Computed values

Within GW (G0W0 from r²SCAN), Cu$_{2}$CdGeS$_{3}$Te in Cm is found to have a computed minimum direct energy gap of 0.971 eV.
Within HISS, a Mg$_{2}$Cd$_{3}$S$_{5}$(11$\bar{2}$0) slab in R$\bar{3}$m (7.5 Å slab) is found to have a computed minimum direct energy gap of 2.088 eV.
an OI-hafnia(010) slab (10.0 Å slab) was studied in DFT (r2SCAN), where its computed minimum direct energy gap equals 4.399 eV. In the lab, bulk HfO2 (phase not stated) shows a smallest direct gap of 5.9 eV.
Cd$_{3}$ZnSe$_{3}$Te in Cm was studied in hybrid DFT (HSE06), where its computed minimum direct energy gap equals 1.317 eV.
Within hybrid DFT (HSE06), a Cu$_{2}$SiSe$_{3}$(010) slab in Imm2 (11.5 Å slab) is found to have a computed minimum direct energy gap of 0.676 eV.
PbCdOCl$_{2}$ in P2$_{1}$/c was studied in hybrid DFT (HSE06), where its computed minimum direct energy gap equals 4.452 eV.
Within DFT (PBEsol), FrRb$_{2}$Br$_{3}$ in P$\bar{3}$m1 is found to have a computed minimum direct energy gap of 4.032 eV.
Within PBEsol+U, a SrCaCr$_{2}$O$_{8}$(100) slab in I$\bar{4}$m2 (3.7 Å slab) is found to have a computed minimum direct energy gap of 3.339 eV.
Within HISS, a Cd$_{3}$Zn$_{2}$Se$_{2}$Te$_{3}$(11$\bar{2}$0) slab in R3m (6.5 Å slab) is found to have a computed minimum direct energy gap of 2.631 eV.
A nanosheet of P$_{2}$WO$_{8}$ in P$\bar{3}$m1 (1-layer-thick film) was studied in hybrid DFT (HSE06), where its computed minimum direct energy gap equals 2.895 eV.
Within DFT (LDA), K$_{2}$CdSbH in P2$_{1}$/m is found to have a computed minimum direct energy gap of 1.023 eV.
A (010) surface slab of Hg$_{3}$ZnS$_{4}$ (roughly 8 angstroms thick, using the ordered phase's crystallographic axes) was studied in HSEsol, where its computed minimum direct energy gap equals 1.878 eV.
a La$_{2}$STe$_{2}$(010) slab in Cmc2$_{1}$ (8.8 Å slab) was studied in rev-vdW-DF2, where its computed minimum direct energy gap equals 1.145 eV.
Within TASK, a MgPbSnSe$_{3}$(11$\bar{2}$0) slab in P3m1 (8.3 Å slab) is found to have a computed minimum direct energy gap of 2.563 eV.
Within SCAN+rVV10, strontium metavanadate in C2/m is found to have a computed minimum direct energy gap of 2.933 eV.
Within HSE06+D3, a nanosheet of Zr$_{3}$S$_{5}$Te in P31m (2 layers thick) is found to have a computed minimum direct energy gap of 1.931 eV.